First-principles data

## baddeleyite (ZrO2), at a pressure of 3 GPa
PBEsol results
CBM effective mass: 1.33 m_0

## LiGaGe (space group P6_3mc, no. 186)
LDA results
E_f: -0.3 eV/atom

## antiperovskite Sr3NSb (space group Pm-3m, no. 221), biaxially strained by +0.8% in the (111) plane
PBEsol results
B0: 48 GPa

## NaCl-type HfC
PBE results
cell volume per atom: 13 Å³/atom

## Mo, ε_biax = +1.6% in the (001) plane, all other strains zero
PBEsol results
intrinsic resistivity at 300 K: 6 μΩ cm
measured: unstrained Mo (Im-3m): resistivity 5.03 μΩ cm (273 K, ideal part, residual resistivity excluded)

## TaW2 (space group I4/mmm, no. 139)
PBEsol results
Debye temperature from elastic constants: 344.8 K

## NbVRuC (space group P-6m2)
PBEsol results
single-crystal elastic constant C33: 481.5 GPa
single-crystal elastic constant C44: 45.67 GPa
ν_VRH: 0.363
polycrystalline longitudinal sound velocity: 6.522 km/s
isotropic aggregate VS: 3.021 km/s
Debye temperature from elastic constants: 438.5 K

## TiNbWAl5 (space group P4/mmm, no. 123)
PBE results
remark: doubtful: it includes the strain energy of another functional's geometry
E_f: -0.2 eV/atom